## InPd2Hf [P4/mmm, no. 123], neutral Hf_In center, simulation box of 32 atoms
r2SCAN results
DOS within ~0.4 eV of EF: 0.455 states/eV per atom

## InCu2Gd [Fm-3m, no. 225], (110) surface plane, 4.6 Å slab
N12 results
work function φ: 2.82 eV

## Al2RhTa [P4/mmm, no. 123], (110) surface plane, 16.5 Å slab
WC results
work function φ: 4.52 eV

## L12 Co3V, Fe_V center, 1 out of 8
r2SCAN+rVV10 results
remark: doubtful
DOS within ~0.4 eV of EF: 0.749 states/eV per atom
spin polarization P close to the Fermi level: -81.76 %
net spin magnetic moment per cell: 21.17 μ_B
highest spin moment of any atom: 3.052 μ_B

## AlBAs2 [R3m, no. 160], neutral Vac_Al center (site 2 of 2), relative to the pure elements, supercell of 72 atoms
HSE06 results
remark: doubtful: it includes the strain energy of another functional's geometry
E_form: 2.24 eV

## Cu2PtFe [I-4m2, no. 119]
r2SCAN results
magnetization M: 0.92 μB/atom

## GaTiF6 [R-3, no. 148], Sn_Ti center, 1 out of 4
TM results
DOS within ~0.4 eV of EF: 0.147 states/eV per atom
spin polarization P close to the Fermi level: 99.47 %
net spin magnetic moment per cell: 2.001 μ_B
highest spin moment of any atom: 0.607 μ_B

## Al2NiNb [P4/mmm, no. 123]
BLYP results
DOS within ~0.2 eV of EF: 0.440 states/eV per atom
average Fermi velocity: 4.363 10⁵ m/s

## ZnAgSc4 [P4/mmm, no. 123], (110) surface plane, 4.6 Å slab
LDA results
DOS within ~0.2 eV of EF: 1.324 states/eV per atom

## WTi4 [P2_1/m, no. 11], (001) surface plane, 20.7 Å slab
HSE06 results
work function φ: 3.36 eV

## PtPS [P2_13, no. 198], (001) surface plane, 8.7 Å slab
TM results
remark: doubtful: it includes the strain energy of another functional's geometry
specific surface energy: 0.55 J m⁻²

## RhNb [Pmma, no. 51], Hf_Nb center (site 2 of 2), 1 out of 12
SCAN+rVV10 results
remark: doubtful: it includes the strain energy of another functional's geometry
substitution energy: -0.58 eV